Computed values

La4N2Se3 [C2/c], at T = 300 K | r2SCAN+rVV10 | ω at 50% κph accumulation: 45 cm⁻¹ | ω at 90% κph accumulation: 138 cm⁻¹